{"formula": "clean m-HfO2(-111)", "case": "etch step CF4(g) → CF3 (on 1 O) + F (on 1 Hf) (CF4 breaking its C-F bond), 1.31 nm² cell", "xc": "r2SCAN+rVV10", "interatomic F-C distance in the activated complex (bond cleaved by the reaction) [Å]": 1.88, "lower bound on the imaginary-mode wavenumber of the transition state [1/cm]": 361}
{"formula": "bare Si(100), with buckled dimers (p(2×2))", "case": "etch step COF2(g) → COF (on 2 Si) + F (on 1 Si) (COF2 breaking its C-F bond), 1.18 nm² cell", "xc": "r2SCAN+rVV10", "interatomic F-C distance in the activated complex (bond cleaved by the reaction) [Å]": 1.62, "lower bound on the imaginary-mode wavenumber of the transition state [1/cm]": 305}
{"formula": "bare NiO(100) surface", "case": "etch step CHF3(g) → CHF2 (near the surface, with no covalent bond to it) + F (on 1 Ni) (CHF3 breaking its C-F bond), 1.38 nm² cell", "xc": "r2SCAN+rVV10", "remark": "its electronic state is in doubt; no Hubbard U", "interatomic F-C distance in the activated complex (bond cleaved by the reaction) [Å]": 2.31, "lower bound on the imaginary-mode wavenumber of the transition state [1/cm]": 480}
{"formula": "bare MgO(100)", "case": "etch step CH2F2(g) → CH2F (on 1 Mg and 1 O) + F (on 1 Mg) (CH2F2 breaking its C-F bond), 1.41 nm² cell", "xc": "r2SCAN+rVV10", "fluorine–carbon separation in the transition state for the bond that breaks [Å]": 1.95, "lower bound for the imaginary wavenumber at the transition state [1/cm]": 595}
{"formula": "adsorbate-free anatase TiO2(001)", "case": "etch step CHF3(g) → CF2 (near the surface, with no covalent bond to it) + F (on 1 Ti) + H (on 1 O) (CHF3 breaking its C-F bond), 1.28 nm² cell", "xc": "r2SCAN+rVV10", "remark": "the saddle covers only a later part of the step", "interatomic F-C distance in the activated complex (bond cleaved by the reaction) [Å]": 1.86, "lower bound on the imaginary-mode wavenumber of the transition state [1/cm]": 511}
{"formula": "clean (111) surface of gold", "case": "etch step CHF3(g) → CHF2 (on 1 Au) + F (on 2 Au) (CHF3 breaking its C-F bond), 1.16 nm² cell", "xc": "r2SCAN+rVV10", "remark": "a structure isn't fully relaxed", "interatomic F-C distance in the activated complex (bond cleaved by the reaction) [Å]": 2.11, "lower bound on the imaginary-mode wavenumber of the transition state [1/cm]": 434}
{"formula": "bare Ge(100), with buckled dimers (p(2×2))", "case": "etch step COF2(g) → COF (on 1 Ge) + F (on 1 Ge) (COF2 breaking its C-F bond), 1.28 nm² cell", "xc": "r2SCAN+rVV10", "fluorine–carbon separation in the transition state for the bond that breaks [Å]": 1.64, "lower bound for the imaginary wavenumber at the transition state [1/cm]": 252}
{"formula": "bare AlN(10-10)", "case": "etch step CHF3(g) → CF2 (near the surface, with no covalent bond to it) + F (on 1 Al) + H (on 1 N) (CHF3 breaking its C-F bond), 0.93 nm² cell", "xc": "r2SCAN+rVV10", "fluorine–carbon separation in the transition state for the bond that breaks [Å]": 1.74, "lower bound for the imaginary wavenumber at the transition state [1/cm]": 870}
{"formula": "unpassivated β-Si3N4 (0001) surface", "case": "etch step CH3F(g) → CH3 (on 1 N) + F (on 1 Si) (CH3F breaking its C-F bond), 1.50 nm² cell", "xc": "r2SCAN+rVV10", "remark": "the surface is metastable, as it has a lower form", "fluorine–carbon separation in the transition state for the bond that breaks [Å]": 2.08, "lower bound for the imaginary wavenumber at the transition state [1/cm]": 341}
{"formula": "α-Al2O3 (0001), clean surface", "case": "etch step CH3F(g) → CH3 (on 1 O) + F (on 1 Al) (CH3F breaking its C-F bond), 1.37 nm² cell", "xc": "r2SCAN+rVV10", "interatomic F-C distance in the activated complex (bond cleaved by the reaction) [Å]": 2.16, "lower bound on the imaginary-mode wavenumber of the transition state [1/cm]": 418}